Calculated properties

compound; space group; method; nearest neighbours (V–O) [Å]; nearest neighbours (Pu–O) [Å]; nearest neighbours (Tl–O) [Å]
TlPuVO6; C2; r2SCAN meta-GGA; 1.70; 1.76; 2.79